DFT results

Cr2WNbN2 [P4mm, #99] was studied in DFT-PBEsol (remark: doubtful: it includes the strain energy of another functional's geometry), where its relative energy taking the P4/nmm atomic ordering with 50% unlike-species pairs as zero equals -0.944 meV per atom.